amorphous ternary oxide containing indium and zinc in a mole ratio of 1 to 3, O atom (neighbours Zn at 1.95 Å (which has 4 O), Zn at 1.98 Å (4 O), Zn at 2.02 Å (4 O), In at 2.27 Å (4 O); 2.96 Å from the defect) at an O vacancy (charge +1; the missing O was bonded to 2 In and 1 Zn; nearest metals Zn at 1.8 Å, In at 2.2 Å, In at 2.3 Å, Zn at 3.2 Å and Zn at 3.3 Å) / HSE06 on r²SCAN geometries (remark: not checked against measurements; a learned potential made the glass; it may ionize in a larger cell; this form is never the stable one in HSE06) / ¹⁷O isotropic hfcc: -67.2 MHz / smallest-magnitude principal value of the ¹⁷O hyperfine tensor: -55.1 MHz / intermediate-magnitude principal component of the oxygen-17 hyperfine interaction: -55.2 MHz / principal ¹⁷O HFCC (largest in magnitude): -91.5 MHz
amorphous In-Ga-Zn oxide (In:Ga:Zn = 2:3:1), O atom (neighbours Ga at 1.85 Å (which has 5 O), Zn at 2.11 Å (4 O), In at 2.14 Å (4 O), Zn at 2.16 Å (4 O); 3.32 Å from the defect) at an O vacancy (charge +1; the missing O was bonded to 1 In, 1 Ga and 1 Zn; nearest metals In at 1.9 Å, Zn at 2.3 Å, Ga at 2.6 Å, In at 3.0 Å and In at 3.2 Å) / r²SCAN (remark: not checked against measurements; a learned potential made the glass; this form is never the stable one in HSE06) / ¹⁷O isotropic hfcc: -31.9 MHz / smallest-magnitude principal value of the ¹⁷O hyperfine tensor: -22.7 MHz / intermediate-magnitude principal component of the oxygen-17 hyperfine interaction: -22.9 MHz / principal ¹⁷O HFCC (largest in magnitude): -50.2 MHz